1. Ti(CN$_2$)$_2$ (Pbcn): r2SCAN, of the electrons alone birefringence 1.170, refractive index 2.651
2. KCuZrSe3 (Cmcm): r2SCAN, of the electrons alone, at long wavelengths birefringence 1.130
3. LiBeSb (Pnma): r2SCAN, of the electrons alone, at long wavelengths birefringence 0.074, refractive index 3.390
4. CsBi$_2$ClF$_6$ (Imm2): r2SCAN, of the electrons alone, at long wavelengths birefringence 0.165, refractive index 1.750
5. Ga$_3$IrS$_3$ (Cm): r2SCAN, of the electrons alone, at long wavelengths birefringence 0.083, refractive index 3.110
6. Na7S2Cl3 (P3m1): r2SCAN, of the electrons alone, at long wavelengths birefringence 0.015, refractive index 1.615
7. RbTa(AsO4)2 (P-3m1): HSE06, of the electrons alone, at long wavelengths birefringence 0.075, refractive index 1.637
8. TiNF (Imma): HSE06, of the electrons alone, at long wavelengths birefringence 1.179, refractive index 2.218
9. HfBr$_2$Cl$_2$ (P2/c): r2SCAN, of the electrons alone, at long wavelengths birefringence 0.132, refractive index 1.850
10. KOH (P21/c): HSE06, of the electrons alone, at long wavelengths birefringence 0.014, refractive index 1.499 [measured: KOH (P21/m): refractive index = 1.486 (at 589 nm, least principal value)]
11. Rb3TaO4 (Pnma): r2SCAN, of the electrons alone, at long wavelengths birefringence 0.002, refractive index 1.615
12. Li$_{10}$MgSn$_6$F$_{36}$ (P312): r2SCAN, of the electrons alone, at long wavelengths birefringence 0.029, refractive index 1.319
13. Sc(CN$_2$)F (C2/c): HSE06, of the electrons alone, at long wavelengths birefringence 0.639, refractive index 1.819
14. LiYF4 (I41/a): r2SCAN, of the electrons alone, at long wavelengths birefringence 0.030, refractive index 1.501 [measured: refractive index = 1.46 (tetragonal, single crystal, average index)]
15. defect chalcopyrite CdAl$_2$Te$_4$ (I$\bar{4}$): r2SCAN, of the electrons alone, at long wavelengths birefringence 0.008, refractive index 2.677
16. LuTiNbO$_6$ (R3): HSE06, of the electrons alone, at long wavelengths birefringence 0.138, refractive index 2.158